crystal & space group & method & Mg–neighbour distance averaged over the 6 closest atoms [angstrom] \\
\hline
SnMgSi$_2$O$_6$ & No. 15 & DFT (r2SCAN) & 2.113 \\
SnZnMgO$_4$ & No. 74 & DFT (PBE) & 2.107 \\